According to r2SCAN + a Boltzmann size-effect model, LiPd2Sn (space group #225) ((001) single crystal, in-plane transport perpendicular to [110], fully diffuse surface scattering (p = 0)) (remark: not checked against measurements; its bulk resistivity comes from a calculation that missed its lab check; the phonons aren't converged; the lattice has imaginary phonons at 295 K in one or more functionals) has a square-wire resistivity at 295 K (5 nm wide) of 27.0 μΩ cm, a square-wire resistivity at 295 K (10 nm wide) of 18.1 μΩ cm and a square-wire resistivity at 295 K (20 nm wide) of 13.5 μΩ cm.
At the r2SCAN+rVV10 level, an inhibitor layer of (dimethylamino)dimethyl(3,3,3-trifluoropropyl)silane (bound by SiMe2(C2H4CF3)(NMe2) → SiC7H15NF3* + ½ H2) on clean ruthenium (0001) surface (1.57 nm² surface unit cell) (remark: this method missed its lab check on layers' densities and losses) shows a reaction energy per added molecule (from 0 to 0.6 per nm²) of -1.74 eV, a reaction energy per added molecule (from 0.6 to 1.3 per nm²) of -1.43 eV, a reaction energy per added molecule (from 1.3 to 1.9 per nm²) of -1.23 eV and a reaction energy per added molecule (from 1.9 to 2.5 per nm²) of -0.18 eV.
At the r2SCAN-D4//PBE0-D3(BJ) level, the gas-phase reaction AsH2(NiPr2) → AsH2(NHiPr) + propene (remark: not checked against measurements) shows an activation enthalpy at 298 K (one step) of 245.1 kJ/mol.
At the HSE06 level, the B-C pair (B_Si–C_Si) in α-quartz silica (charge 0, spin 1/2, about C1 symmetry, nucleus: C with 3 O at 1.20 to 1.34 Å, part of the defect, 2.6 Å from the atom with the most spin) shows an isotropic ¹³C hyperfine coupling a of -0.18 MHz, an axial ¹³C hyperfine coupling b (A∥ = a + 2b) of 0.97 MHz and a net spin on the atom (in its Voronoi cell) of 0.000 electrons.